First-principles data

PET-OMAD-S+D3(BJ) (machine-learned potential) run on ZrTe [P4/nmm], +2.4% biaxial strain in the (001) plane finished: E(ε) − E(0) = 14.26 meV per atom, mean biaxial stress (tension positive) = 3.645 GPa
PBEsol run on Sc₄P₃Se [No. 221] finished: isotropic Poisson ratio (VRH) = 0.231, polycrystalline longitudinal sound velocity = 6.997 km/s, polycrystalline transverse sound velocity = 4.138 km/s, Debye temperature from elastic wave velocities = 516.5 K
HSE06 run on Ba₂SrCaTa₂O₉ [No. 164] (remark: doubtful: it includes the strain energy of another functional's geometry) finished: mixing energy relative to Ba₃CaTa₂O₉ and Sr₃CaTa₂O₉ in the P-3m1 structure = -4.543 meV per atom
MACE-MPA-0 (machine-learned potential) run on Sr₂Cu₂CdO₂Se₂ [No. 139] finished: volume per atom = 18.6 Å³/atom
r2SCAN run on Rh₂In₃ [No. 164] finished: density of states N(E) averaged over approximately E_F ± 0.2 eV = 0.616 states/eV per atom, Drude plasma energy ħω_p averaged over directions = 5.583 eV, ab-plane unscreened plasma frequency = 5.803 eV, free-carrier plasma energy in the c direction = 5.113 eV, ρ × λ (directional average) = 10.11 10⁻¹⁶ Ω m², basal-plane ρλ = 9.265 10⁻¹⁶ Ω m²
r2SCAN run on Sc4O [Pm-3m] finished: E_form = -1.19 eV atom⁻¹
LAK run on LaCoAl₆ [No. 123] finished: E_form = -0.34 eV atom⁻¹
r2SCAN+D4 run on Bi2Sb2SeTe5 [C2/m] finished: calculated band gap E_g = 0.37 eV
r2SCAN run on MgZrAuAg [No. 216] finished: density of states N(E) averaged over approximately E_F ± 0.2 eV = 0.434 states/eV per atom, average Fermi velocity = 5.197 10⁵ m/s, G_H = 37.34 GPa, Hill Young's modulus E_H = 101.1 GPa, elastic constant C11 = 141.9 GPa, elastic constant C12 = 101.3 GPa
r2SCAN+SOC run on Sr₂SnAgN [No. 123] finished: E_form = -0.33 eV atom⁻¹
PBEsol run on Rb2TaSBr5 [I4mm] (remark: doubtful) finished: CBM effective mass = 1.08 m₀
rVV10 run on AlLaPt [No. 129] finished: volume per atom = 22.9 Å³/atom
PET-MAD-S 1.6 (machine-learned potential) run on AgY₂ [No. 123] finished: volume per atom = 27.1 Å³/atom
PET-MAD-S 1.6 (machine-learned potential) run on CsZnAs [No. 12] finished: volume per atom = 32.9 Å³/atom
MACE-MPA-0 (machine-learned potential) run on Cd₆STe₅ [No. 164] finished: E_form = -0.32 eV atom⁻¹
r2SCAN run on ordered MgS₀.₂₅Se₀.₇₅ [No. 221], under an applied pressure of 3 GPa finished: volume per atom = 18.9 Å³/atom
HSE06 run on Y₄SeS₃Te₂ [No. 5] finished: E_form = -2.11 eV atom⁻¹
PBEsol run on MgSb4O8 [P-1], on the lattice of MgBi4O8 (remark: without LO-TO splitting) finished: top zone-centre optical mode = 579 cm-1
r2SCAN run on Sc4InAl [P-6m2] finished: E_form = -0.43 eV atom⁻¹
r2SCAN+SOC run on MgZn₂Ge₃As₆ [No. 5] finished: E_form = -0.23 eV atom⁻¹
PBEsol run on TiTa₂W₃ [No. 123] finished: elastic constant C33 = 337.7 GPa, elastic constant C44 = 61.39 GPa, Drude plasma energy ħω_p averaged over directions = 7.643 eV, ab-plane unscreened plasma frequency = 7.849 eV, free-carrier plasma energy in the c direction = 7.212 eV, ρ × λ (directional average) = 5.449 10⁻¹⁶ Ω m²
r2SCAN run on Ta₄AlW₅ [No. 123] finished: volume per atom = 16.5 Å³/atom
AM05 run on Sc₂MnFeAu₈ [No. 139] finished: net spin moment = 0.60 μB per atom
SevenNet-0+D3(BJ) (machine-learned potential) run on Bi2OS2 [C2/m] finished: volume per atom = 21.6 Å³/atom